DFT results

crystal, system, functional, remark, result
bare AlN(10-10) surface, "Ta atom (in C8H24N4Ta; bonded to 4 N, and to N of the surface) of reacted Ta(NMe2)5 (split into C8H24N4Ta (on Al and N) and C2H6N (on Al)), surface coverage 0.59 nm⁻²", PBEsol ΔSCF on r2SCAN+rVV10 geometries, "not checked against measurements; other products may be lower; less sure, as electrons probably drifted into a level that the hole pulls down; less sure for a transition metal in a compound", core-level Ta 4f7/2 binding-energy shift (relative to Ta bonded to 5 N in gaseous Ta(NMe2)5) 1.58 eV
TiN(111) slab capped by a complete layer of NH in place of the next N plane, "Ta atom (in C8H24N4Ta; bonded to 4 N, and to N of the surface) of the adsorbed product of the step N-H* + Ta(NMe2)5 → N-Ta(NMe2)4* + HNMe2, surface coverage 1.08 nm⁻²", r2SCAN ΔSCF on r2SCAN+rVV10 geometries, not checked against measurements; an idealized termination; the product may have lower forms; less sure for a transition metal in a compound, "core-level Ta 4f7/2 binding-energy shift (relative to Ta bonded to 5 N in gaseous Ta(NMe2)5, after adding the adsorbate-free surface's work function) -2.01 eV; initial-state part of the Ta 4f7/2 shift (relative to Ta bonded to 5 N in gaseous Ta(NMe2)5, after adding the adsorbate-free surface's work function) -0.18 eV; final-state (screening) part of the Ta 4f7/2 shift (relative to Ta bonded to 5 N in gaseous Ta(NMe2)5, after adding the adsorbate-free surface's work function) -1.83 eV"
adsorbate-free cubic-phase TaN(100) with structural distortion, "surface Ta atom (bonded to 5 N, and to Co of the adsorbate; 0.6 Å below the adsorbate-free surface's top heavy atom; one of 2 alike) beside intact adsorbed CoCp2, surface coverage 0.65 nm⁻²", PBEsol ΔSCF on r2SCAN+rVV10 geometries, "its lab check passed, but had no case like this; the thin slab distorts; the surface is metastable, as it has a lower form; partly dissociated, with a bond stretched by over 18%; the slab is probably too thin, so it may be 0.4 eV off", core-level Ta 4f7/2 binding-energy shift (relative to the substrate's own line) -0.22 eV
clean (-111) face of HfO2 in the monoclinic phase, "Ta atom (in F4Ta; bonded to 4 F, and to 3 O of the surface) of reacted TaF5 (split into F4Ta (on Hf and O) and F (on Hf)), surface coverage 0.76 nm⁻²", r2SCAN ΔSCF on r2SCAN+rVV10 geometries, not checked against measurements; other products may be lower; less sure for a transition metal in a compound, core-level Ta 4f7/2 binding-energy shift (relative to Ta bonded to 5 F in gaseous TaF5) -3.45 eV; initial-state part of the Ta 4f7/2 shift (relative to Ta bonded to 5 F in gaseous TaF5) -1.31 eV; final-state (screening) part of the Ta 4f7/2 shift (relative to Ta bonded to 5 F in gaseous TaF5) -2.14 eV
β-Si3N4(0001) surface with 6.0 OH and 6.0 NH groups per nm², "Ta atom (bonded to 5 Cl, and to O of the surface) of intact adsorbed TaCl5, surface coverage 0.67 nm⁻²", r2SCAN ΔSCF on r2SCAN+rVV10 geometries, "not checked against measurements; the surface is metastable, as it has a lower form; a bond of the surface opens; less sure, as electrons probably drifted into a level that the hole pulls down; less sure for a transition metal in a compound", core-level Ta 4f7/2 binding-energy shift (relative to Ta bonded to 5 Cl in gaseous TaCl5) -1.56 eV; final-state (screening) part of the Ta 4f7/2 shift (relative to Ta bonded to 5 Cl in gaseous TaCl5) -1.09 eV
"bare NiSi(010), in the setting Pnma, whose b is the shortest axis", "Ta atom (in C8H24N4Ta; bonded to 4 N, and to 2 Ni of the surface) of reacted Ta(NMe2)5 (split into C8H24N4Ta (on Ni and Si) and C2H6N (on Ni and Si)), coverage 0.44 per nm²", RPBE ΔSCF on r2SCAN+rVV10 geometries, "not checked against measurements; the thin slab distorts; the surface is metastable, as it has a lower form; other products may be lower; less sure for a transition metal in a compound", "core-level Ta 4f7/2 binding-energy shift (relative to Ta bonded to 5 N in gaseous Ta(NMe2)5, after adding the adsorbate-free surface's work function) -0.40 eV"
hydroxylated (0001) surface of wurtzite ZnO with 5.6 bridging OH groups per nm², "Ta atom (in C8H24N4Ta; bonded to 4 N, and to 2 O of the surface) of the adsorbed product of the step O-H* + Ta(NMe2)5 → O-Ta(NMe2)4* + HNMe2, surface coverage 0.92 nm⁻²", PBEsol ΔSCF on r2SCAN+rVV10 geometries, not checked against measurements; the slab has an unscreened polarization field; the product may have lower forms; less sure for a transition metal in a compound, core-level Ta 4f7/2 binding-energy shift (relative to Ta bonded to 5 N in gaseous Ta(NMe2)5) -1.77 eV
amorphous InGaZnO4 with 6.9 OH groups/nm², "Ta atom (in C12H29N3Ta; bonded to 3 N, and to 2 O of the surface) of the adsorbed product of the step O-H* + Ta(NtBu)(NEt2)3 → O-Ta(NtBu)(NEt2)2* + HNEt2, surface coverage 0.86 nm⁻²", HSE06 ΔSCF on r2SCAN+rVV10 geometries, "not checked against measurements; one small patch, and a learned potential made the glass; the surface is metastable, as it has a lower form; the product may have lower forms; less sure for a transition metal in a compound", core-level Ta 4f7/2 binding-energy shift (relative to Ta bonded to 4 N in gaseous Ta(NtBu)(NEt2)3) 0.18 eV
bare NiAl(110) surface, "Ta atom (in a molecule with no bond to the surface; bonded to 5 N) of intact adsorbed Ta(NMe2)5, surface coverage 1.08 nm⁻²", PBEsol ΔSCF on r2SCAN+rVV10 geometries, "not checked against measurements; a charge-transfer final state, so the main line may lie higher; less sure for a transition metal in a compound", "core-level Ta 4f7/2 binding-energy shift (relative to Ta bonded to 5 N in gaseous Ta(NMe2)5, after adding the adsorbate-free surface's work function) -0.28 eV"